* RuCo2Ni2RhAl6 (Pmm2): BLYP magnetic moment 0.1 μB/atom
* Ra2MgF6 (I4/mmm): HSE12 calculated band gap 9.1 eV
* Ti4Co7Ge6 (Im-3m), arsenic incorporated on the germanium sublattice (AsGe), substitution level 1/12: HISS N(E) within ~0.4 eV of E_F 0.638 states/eV per atom
* HfMoSi4(110) surface (P4/mmm), 4.5 Å thick film: PBEsol+DMFT maximum dynamically screened moment of a d shell in the paramagnetic state 0.134 μB, highest instantaneous on-site magnetic moment of the d electrons 1.738 μB, effective mass enhancement 1.042
* HfVS2Se2 (Pm), ultrathin sheet, number of layers: 1: r²SCAN+D3(BJ) formation energy -1.2 eV atom⁻¹
* In4AlP4Sb (Imm2), neutral Li interstitial, 30-atom cell: r2SCAN maximum host-atom displacement 0.159 Å
* Y2NiSi2 (C2/m): OFR2 N(E) within ~0.4 eV of E_F 0.645 states/eV per atom
* Nb5Mo(110) surface (P4/mmm), 6.9 Å thick film: HSE06 calculated band gap 0.0 eV
* VPd2Cu (Fmmm), niobium incorporated on the vanadium sublattice (Nb_V), substitution level 1/8: PBEsol N(E) within ~0.4 eV of E_F 0.757 states/eV per atom, spin polarization P close to the Fermi level 4.61 %, total spin moment m_s of the cell 0.532 μB, highest spin magnetic moment among all atomic sites 1.224 μB
* VHf3NbC5(010) surface (Imm2), 6.7 Å thick film: PBEsol work function φ 3.8 eV
* BiSb2GaSe6, ultrathin sheet: GAM (remark: doubtful) ionisation energy 5.2 eV
* CaMg2CdTe2Se2 (I4/mmm): HSE06 formation energy -1.2 eV atom⁻¹
* copper diselenide, (10-10)-cut slab, about 10 Å thick, with tellurium in place of the outermost selenium: HSE06 work function φ 4.9 eV
* MgMnO2 (C2/m), neutral lithium interstitial (Li_i), 32-atom supercell, referenced to the pure elements: PBEsol energy of formation 2.7 eV
* α-calcium fluoride(311) surface, 11.4 Å thick film: vdW-DF3-opt2 ionisation energy 7.6 eV [measured: CaF2 (Fm-3m): ionisation energy 11.96 eV (printed as work function, counted from valence band top)]
* FeWO4Cl (P4/nmm), ultrathin sheet, number of layers: 1: rVV10 (remark: not the ground state) magnetic moment 0.7 μB/atom